Calculated properties

r2SCAN+rVV10 gives C4H6O2N2 in Pc a nearest-neighbour H–O distance of 1.00 Å, a nearest-neighbour H–N distance of 1.02 Å, a nearest-neighbour C–H distance of 1.09 Å, a nearest-neighbour C–N distance of 1.15 Å and a nearest-neighbour C–O distance of 1.24 Å.

DFT (r2SCAN) predicts that Pt2InAl in P63/mmc has a nearest-neighbour Pt–Al distance of 2.54 Å and a nearest-neighbour Pt–In distance of 2.80 Å.

r2SCAN+rVV10 gives GaAu2AgTe4 in I-42m, no. 121 a nearest-neighbour Ga–Te distance of 2.63 Å, a nearest-neighbour Au–Te distance of 2.69 Å and a nearest-neighbour Ag–Te distance of 2.72 Å.

r2SCAN+rVV10 gives Sn2MgSrCl8 in P2/m, no. 10 a nearest-neighbour Mg–Cl distance of 2.52 Å, a nearest-neighbour Sn–Cl distance of 2.82 Å and a nearest-neighbour Sr–Cl distance of 2.86 Å.

DFT (r2SCAN) gives CoCrZr in Amm2, no. 38 a Co–Co nearest-neighbor distance of 2.38 Å, a Cr–Cr nearest-neighbor distance of 2.41 Å, a nearest-neighbour Cr–Co distance of 2.47 Å and a nearest-neighbour Zr–Co distance of 2.88 Å.

DFT (r2SCAN) gives RhIn3Li4O8 in R-3m, no. 166 a nearest-neighbour Rh–O distance of 2.10 Å, a nearest-neighbour In–O distance of 2.17 Å and a nearest-neighbour Li–O distance of 2.20 Å.

DFT (r2SCAN) gives Ga9Co2La3 in Immm, no. 71 a nearest-neighbour Co–Ga distance of 2.53 Å, a Ga–Ga nearest-neighbor distance of 2.57 Å, a nearest-neighbour La–Co distance of 3.09 Å and a nearest-neighbour La–Ga distance of 3.12 Å.

DFT (r2SCAN) gives YbKP2O7 in P2_1/c, no. 14 a nearest-neighbour P–O distance of 1.50 Å, a nearest-neighbour Yb–O distance of 2.17 Å and a nearest-neighbour K–O distance of 2.76 Å.